Formula & Space group & Method & Result & measured \\
\hline
MgSn & R-3m & r2SCAN meta-GGA & volume 24.0 Å³/atom & - \\
Zr7O11N2 & P1, no. 1 & r2SCAN meta-GGA & convex hull distance ΔE_hull 36 meV atom⁻¹; E_coh 7.40 eV per atom; crystal density 5.96 g/cm^3 & - \\
Zr4CuAl & P4/mcc, no. 124 & r2SCAN meta-GGA & 4d-projected electron count per Zr site in the occupied bands 3.1; Zr 4d-band center vs. EF (occupied states) -1.21 eV; 3d-projected electron count per Cu site in the occupied bands 9.6; Cu 3d-band center vs. EF (occupied states) -3.50 eV; 3p-projected electron count per Al site in the occupied bands 2.4; Al 3p-band center vs. EF (occupied states) -2.16 eV & - \\
ErCuPb & P6_3mc, no. 186 & r2SCAN meta-GGA & ΔHf -0.49 eV per atom & - \\
La2CoRuSi2 & P-4m2 & r2SCAN meta-GGA & ⟨q_Bader⟩(La) 1.21 e; ⟨q_Bader⟩(Co) -0.45 e; ⟨q_Bader⟩(Ru) -1.19 e; ⟨q_Bader⟩(Si) -0.39 e & - \\
Ba3Mg2Bi4 & C2/m, no. 12 & r²SCAN+rVV10 & average volume of barium atoms by Bader partitioning 30.4 Å3; average volume of magnesium atoms by Bader partitioning 8.9 Å3; average volume of bismuth atoms by Bader partitioning 53.7 Å3 & - \\
C8H20N2O9 & C2/c, no. 15 & HSE06 hybrid DFT & calculated minimum direct band gap 5.33 eV; calculated SOC-corrected band gap 5.20 eV & - \\
AcSbS & P4/nmm & r²SCAN+rVV10 & CIELAB lightness L* 68; a* 10; color parameter b* 12; CIE 1976 a,b chroma 16 & - \\
La4Pd12Al & Im-3m & r2SCAN meta-GGA & 3p-projected electron count per Al site in the occupied bands 2.1; Al 3p-band center vs. EF (occupied states) -3.19 eV & - \\
TaV2W3 & P4/mmm, no. 123 & r2SCAN meta-GGA & imaginary dielectric function ε2 (interband only) at 0.5 eV 39; imaginary dielectric function ε2 (interband only) at 0.75 eV 26; imaginary dielectric function ε2 (interband only) at 1 eV 26; imaginary dielectric function ε2 (interband only) at 1.25 eV 23; imaginary dielectric function ε2 (interband only) at 1.5 eV 24; imaginary dielectric function ε2 (interband only) at 2 eV 22 & - \\
Y3Mg3Ir2Cu & P-62m & r2SCAN meta-GGA & R(450 nm) 55 %; R(550 nm) 60 %; R(633 nm) 60 %; R(650 nm) 62 % & - \\
ordered CoGa0.75Al0.25 & P4/mmm, no. 123 & r2SCAN meta-GGA & shear modulus 99.7 GPa; Young's modulus 254 GPa; Poisson's coefficient ν 0.27; crystal density 8.48 g/cm^3; bulk modulus 186 GPa; A^U 0.80 & - \\
Y4IrAg3 & P4/mmm, no. 123 & r2SCAN meta-GGA & volume 22.8 Å³/atom & - \\
KSrCoH6 & F-43m, no. 216 & HSE06 hybrid DFT & calculated minimum direct band gap 4.39 eV; calculated SOC-corrected band gap 4.31 eV & - \\
Li2CaCeS4 & P2/m, no. 10 & r²SCAN shifted to the HSE06 gap & refractive index n (λ → ∞) 2.38; high-frequency relative permittivity 5.66; refractive index at 589 nm 2.63; long-wavelength birefringence 0.180; 589 nm birefringence 0.249; direct absorption edge (α = 1 μm⁻¹) 2.44 eV & - \\
hcp Rh & - & r2SCAN meta-GGA & shear modulus 111 GPa; Young's modulus 294 GPa; Poisson's coefficient ν 0.33; crystal density 12.4 g/cm^3; bulk modulus 281 GPa; A^U 0.47 & Rh (Fm-3m): shear modulus 153 GPa, bulk modulus 271.96 GPa; Rh (ccp, Fm-3m): density 12.41 g/cm³ (293 K); Rh (fcc, Fm-3m): Young's modulus 386 GPa, Poisson's ratio 0.26 (298 K, annealed) \\